With r2SCAN+rVV10 on r2SCAN geometries, we obtain for cleavage through a sheet of Sn on Cu sites in the (111) plane of Cu (Fm-3m) (4.52 Sn per nm² or 1 per 4 primitive cells of the plane, neutral cell, cut between atomic planes 2.06 Å apart) (remark: not checked against measurements) a change in rigid work of separation per Sn atom relative to the pure crystal of -1.23 eV, a critical stress σ_c for rigid cleavage, estimated at the r²SCAN peak-stress opening of 18.4 GPa and a relative change in maximum cleavage stress with respect to the pristine crystal, estimated at the separation where the r²SCAN traction peaks of -23.6 %.

Calculations on decohesion at a (0001) layer of tin atoms substituting for cobalt in cobalt metal (P63/mmc, hexagonal) (4.78 Sn per nm² or 1 per 4 primitive cells of the plane, neutral cell, cut between atomic planes 1.98 Å apart) with DFT (PBEsol) (remark: not checked against measurements) yield a change in rigid work of separation per Sn atom relative to the pure crystal of -1.36 eV, a theoretical cohesive strength for rigid-block separation of 30.0 GPa and a relative change in maximum cleavage stress compared with the pristine crystal of -17.4 %.